Calculated properties

* Co2Cu2Al (space group I4/mmm, No. 139): PBEsol+DMFT largest long-lived d-shell local moment in the paramagnetic state 0.480 μ_B, largest instantaneous d-shell magnetic moment 1.423 μ_B, quasiparticle mass renormalization 1.908
* MnFe2F8 (space group I-42m, No. 121): PBEsol+DMFT (remark: not the ground state) largest long-lived d-shell local moment in the paramagnetic state 4.910 μ_B, largest instantaneous d-shell magnetic moment 4.919 μ_B
* CoNiGe(100) slab (space group Pmc21, No. 26), 9.4 Å slab: PBEsol+DMFT largest long-lived d-shell local moment in the paramagnetic state 0.920 μ_B, largest instantaneous d-shell magnetic moment 1.605 μ_B, quasiparticle mass renormalization 2.194
* AgCr4AlS8 (space group F-43m, No. 216): PBEsol+DMFT (remark: not the ground state) largest long-lived d-shell local moment in the paramagnetic state 3.123 μ_B, largest instantaneous d-shell magnetic moment 3.327 μ_B
* Cr3Si-type V3Ge, neutral Vac_Ge center, 32-atom simulation cell: PBEsol+DMFT largest long-lived d-shell local moment in the paramagnetic state 0.413 μ_B, largest instantaneous d-shell magnetic moment 1.923 μ_B
* Ca2MgRuO6 (space group C2/m, No. 12): PBEsol+DMFT largest long-lived d-shell local moment in the paramagnetic state 1.331 μ_B, largest instantaneous d-shell magnetic moment 2.060 μ_B
* V3Se (space group Pm-3n, No. 223): PBEsol+DMFT largest long-lived d-shell local moment in the paramagnetic state 0.114 μ_B, largest instantaneous d-shell magnetic moment 1.862 μ_B, quasiparticle mass renormalization 1.243
* Ca6VO8 (space group Fm-3m, No. 225): PBEsol+DMFT largest long-lived d-shell local moment in the paramagnetic state 0.995 μ_B, largest instantaneous d-shell magnetic moment 1.523 μ_B
* MnFe3Co, (010) thin film, ca. 8 Å thick, in the ordered crystal's own setting: PBEsol+DMFT largest long-lived d-shell local moment in the paramagnetic state 3.276 μ_B, largest instantaneous d-shell magnetic moment 3.502 μ_B
* CrCo5Ga4 (space group P4/mmm): PBEsol+DMFT largest long-lived d-shell local moment in the paramagnetic state 1.825 μ_B, largest instantaneous d-shell magnetic moment 2.615 μ_B
* β-InSe, Co_Se center, Co doping level: 25%: PBEsol+DMFT largest long-lived d-shell local moment in the paramagnetic state 0.079 μ_B, largest instantaneous d-shell magnetic moment 1.240 μ_B
* PdSnF6 (space group R-3m): PBEsol+DMFT largest long-lived d-shell local moment in the paramagnetic state 0.023 μ_B, largest instantaneous d-shell magnetic moment 1.018 μ_B